DFT results

compound; case; theory; remark; result
the aqueous cleavage of the Si-H bond of SiH(SiH3)F-H (a cluster model of silicon) by F⁻; 3 further explicit waters, etchant at 1 mol/L, associative path; PBE0-D3(BJ)/SMD//B3LYP-D4; this method missed its lab check; "free energy of the pre-reaction complex with respect to the isolated reactants at 25 °C 30.2 kJ mol⁻¹; relative Gibbs energy of the intermediate adduct (25 °C, separated reactants taken as zero) 6.5 kJ mol⁻¹; G_rel of the second TS (Si–H bond rupture with H transfer, 25 °C, zero at the isolated reactants) 83.9 kJ mol⁻¹; G_rel of the product complex (25 °C, reference: infinitely separated reactants) -64.1 kJ mol⁻¹"
La on Cu's site in amorphous Cu50Ta50; mean over sites; RPBE on r2SCAN geometries; "the same calculation in r2SCAN missed its lab check; a learned potential made the glass; some hops differ from the host atom's; only 1 site gave a value; sites were chosen for an easy hop of the host's atom"; vacancy-mechanism activation energy referenced to Cu self-diffusion, ΔEm − Eb with Eb positive for attraction -0.74 eV
activated complex through which TiBr₄ and GeH₄ exchange ligands in the gas phase to form TiHBr₃ and GeH₃Br; along the singlet reaction coordinate; ωB97X-D3(BJ); -; "interatomic distance R(Ti-Br) of the cleaving bond 2.52 Å; Mayer bond order of the scissile titanium–bromine bond 0.74; interatomic distance R(Ge-H) of the cleaving bond 1.79 Å; Mayer bond order of the scissile germanium–hydrogen bond 0.36; forming Ti–H bond length 1.74 Å; MBO of the forming Ti–H bond 0.55"
β-Si3N4(0001) with 6.0 NH2 and 6.0 NH per nm²; "band of the rock of NH2 bonded to Hf and N (mixed with the twist of NH2 bonded to Hf and N; one mode per cell) at the reacting site after the step N-HfCl3* + N2H4 → N-HfCl2(NHNH2)* + HCl (earlier: HfCl4 binds at N-H and loses Cl as HCl), 1.5 nm² cell"; GGA-PBEsol; "not checked against measurements; the product may have lower forms; less sure, as it couples to atoms that were held; rough, from few k-points"; in-plane IR intensity per cell (x + y) 81 km/mol